{"compound": "hexagonal O2 Rb1 Sc1", "space_group": "P6_3/mmc", "method": "G0W0@r2SCAN", "computed G0W0 band gap [eV]": 6.00}
{"compound": "triclinic Ca1 K2 Mn4 Na1 O16 Sr1 Y3", "space_group": "P-1", "method": "r2SCAN", "remark": "the magnetic order is undecided", "highest magnetic moment on any atom [μ_B]": 2.39, "saturation magnetisation μ_0M_s [T]": 0.41, "energy of the lowest non-ferromagnetic order relative to the ferromagnetic state [meV per magnetic atom]": 0.0}
{"compound": "HfWC2", "space_group": "P63/mmc", "method": "r2SCAN", "mass density [g/cm^3]": 14.35, "ΔE vs. competing phases [meV atom⁻¹]": 18, "energy of cohesion [eV atom⁻¹]": 8.00, "density of states at the Fermi level [per eV per atom]": 0.03}
{"compound": "hexagonal Li2 Mg1 Sb1 Se4 Tl1", "space_group": "P6_3mc", "method": "r2SCAN+rVV10", "computed E_g^dir [eV]": 0.86}
{"compound": "orthorhombic In3 O7 Ta1", "space_group": "C222_1", "method": "r2SCAN", "V/N [Å³ per atom]": 12}
{"compound": "rhombohedral Ni1 O7 Tc1 V1", "space_group": "R-3", "system": "(0001) facet", "method": "r2SCAN+U+rVV10", "semilocal ionization energy [eV]": 8.90, "electron affinity χ from a semilocal functional [eV]": 6.50}
{"compound": "monoclinic Er1 Nb1 O6 Sr2", "space_group": "C2/m", "system": "(11-1) facet", "method": "r2SCAN", "remark": "4f levels left out", "VBM depth below vacuum [eV]": 4.7}
{"compound": "TcP2O6", "space_group": "C2/c", "method": "r2SCAN", "formation energy [eV atom⁻¹]": -2.0}
{"compound": "rhombohedral As2 Ca3 Ga2 S2", "space_group": "R-3m", "system": "neutral v_S center", "method": "r2SCANh", "change in total cell magnetization due to one vacancy [μ_B]": 0.00}
{"compound": "triclinic Hf5 O12 Ti1", "space_group": "P1", "method": "r2SCAN", "formation energy [eV atom⁻¹]": -3.6}
{"compound": "orthorhombic Ga1 Na1 O1 S1", "space_group": "Cmcm", "method": "r2SCAN+rVV10", "computed band gap E_g [eV]": 2.8}
{"compound": "rhombohedral Au1 O2 Sc1", "space_group": "R-3m", "method": "r2SCAN", "mass density [g/cm^3]": 8.25, "ΔE vs. competing phases [meV atom⁻¹]": 15, "energy of cohesion [eV atom⁻¹]": 5.69}
{"compound": "cubic Mg1 Ni1 Pr4", "space_group": "F-43m", "method": "r2SCAN", "mass density [g/cm^3]": 6.06, "ΔE vs. competing phases [meV atom⁻¹]": -3, "density of states at the Fermi level [per eV per atom]": 0.90}
{"compound": "tetragonal Se2 Si1", "space_group": "I-42d", "system": "(101) facet", "method": "r2SCAN+rVV10", "specific surface energy [J m⁻²]": 0.7}
{"compound": "rhombohedral Cu1 N1 S1 Th1", "space_group": "R-3m", "method": "r2SCAN", "formation energy [eV atom⁻¹]": -1.5}
{"compound": "triclinic As7 N1 Sr6", "space_group": "P1", "method": "r2SCAN+rVV10", "net magnetization [Bohr magnetons per atom]": 0.0}
{"compound": "InAlP2", "space_group": "Pna21", "method": "r2SCAN+rVV10", "mass density [g/cm^3]": 3.72, "ΔE vs. competing phases [meV atom⁻¹]": 2, "energy of cohesion [eV atom⁻¹]": 3.91}
{"compound": "Ge2As2Te5", "space_group": "R3m", "method": "rev-vdW-DF2", "net magnetization [Bohr magnetons per atom]": 0.0}
{"compound": "monoclinic Ag3 Cu1 O6 Rh2", "space_group": "C2/m", "method": "r2SCAN", "V/N [Å³ per atom]": 12}
{"compound": "trigonal I6 Li2 Th1", "space_group": "P-31m", "method": "HSE06", "computed band gap E_g [eV]": 3.8}
{"compound": "rhombohedral Ba1 Bi3 Na2 O13 Tc1", "space_group": "R3", "method": "HSE06", "computed band gap E_g [eV]": 2.1}
{"compound": "cubic Al3 As4 Mn1", "space_group": "P-43m", "method": "r2SCAN", "mass density [g/cm^3]": 3.92, "ΔE vs. competing phases [meV atom⁻¹]": 116, "energy of cohesion [eV atom⁻¹]": 3.65, "density of states at the Fermi level [per eV per atom]": 0.33}
{"compound": "GaAl3Ge4As4O24", "space_group": "P-3", "method": "r2SCAN+rVV10", "V/N [Å³ per atom]": 9}
{"compound": "LaY2IrN", "space_group": "Cmcm", "system": "(011) surface", "method": "r2SCAN", "specific surface energy [J m⁻²]": 1.0}
{"compound": "RhVO4", "space_group": "P2/c", "method": "r2SCAN+U", "mass density [g/cm^3]": 6.10, "ΔE vs. competing phases [meV atom⁻¹]": 34, "density of states at the Fermi level [per eV per atom]": 0.06}
{"compound": "rhombohedral Cs1 Ge1 Rh1 S3 Se1", "space_group": "R-3", "method": "r2SCAN", "formation energy [eV atom⁻¹]": -0.8}
{"compound": "tetragonal O3 P1 Tl1", "space_group": "P-42_1c", "method": "HSE06", "net magnetization [Bohr magnetons per atom]": 0.0}
{"compound": "Mg3In28CrN32", "space_group": "P3m1", "system": "interstitial Cu", "method": "r2SCAN", "ΔV_rel(Cu_i) [Å3]": 15.2, "Cu-induced change in net cell magnetic moment (one atom added) [μ_B]": 0.89}
{"compound": "tetragonal Co1 Sb2 Ti5", "space_group": "I4/mcm", "method": "r2SCAN", "formation energy [eV atom⁻¹]": -0.5}
{"compound": "WZ AlAs", "lab value": "AlAs (F-43m): formation enthalpy -29 kcal/mol", "method": "HSE06+D3", "formation energy [eV atom⁻¹]": -0.5}
{"compound": "trigonal Cu1 La1 Si2 Sr1 Zn1", "space_group": "P3m1", "system": "(0001) facet", "method": "r2SCAN", "specific surface energy [J m⁻²]": 1.1}
{"compound": "triclinic S4 Sb3 Ta1 Ti1", "space_group": "P1", "method": "r2SCAN+D4", "remark": "the magnetic order is undecided", "net magnetization [Bohr magnetons per atom]": 0.1}